First-principles data

PBEsol on r²SCAN+rVV10 geometries predicts that a freestanding HfO₂ membrane with (101) faces and 6 cation layers, derived from the tetragonal P42/nmc polymorph (indices referred to a 3.6 × 3.6 × 5.2 Å cell, clean surfaces, 2 In substituting for Hf and 1 O vacancy per 45 Å² surface cell, dopants in the top cation layer) (remark: the same calculation in r2SCAN+rVV10 missed its lab check; includes the doped film's leaving its phase; the doped film is only metastable with the dopants in the middle; includes a rearrangement of a face with the dopants in the middle) has a segregation energy from the film's middle (negative if favorable) of -1.030 eV per In.